Computed values

1. HfTiAl (P63/mmc): PBEsol magnetic moment 0.00 μ_B/atom
2. La(CN2)Cl (P21/m): r2SCANh magnetic moment 0.00 μ_B/atom
3. Ag2SnSe2S (Cmc21): HSE06+D3 magnetic moment 0.00 μ_B/atom
4. rhombohedral ordered Sr$_{0.2}$Ca$_{0.8}$O (R-3m): HSE06 magnetic moment 0.00 μ_B/atom
5. orthorhombic RbSF$_5$ (Pnma): r2SCAN+rVV10 magnetic moment 0.00 μ_B/atom
6. orthorhombic HfTi$_3$N (Pmn2$_1$): r2SCAN+rVV10 magnetic moment 0.00 μ_B/atom
7. rhombohedral Sr$_2$Mg$_{16}$In (R3m): r2SCAN magnetic moment 0.00 μ_B/atom
8. rhombohedral PbBi$_6$O$_{12}$ (R-3): r2SCAN+rVV10 (remark: the magnetic order is undecided) magnetic moment 0.10 μ_B/atom
9. tetragonal Nd$_2$Ni$_2$In (P4/mbm): r2SCAN+rVV10 (remark: 4f moments left out) magnetic moment 0.00 μ_B/atom
10. hexagonal Ta$_3$SiC$_2$ (P6$_3$/mmc): r2SCAN magnetic moment 0.00 μ_B/atom
11. trigonal Bi$_4$SnS$_7$ (P-3m1): HSE06+D3 magnetic moment 0.00 μ_B/atom
12. CuAu-ordered In$_{0.5}$Ga$_{0.5}$Sb (P-4m2): HSEsol magnetic moment 0.00 μ_B/atom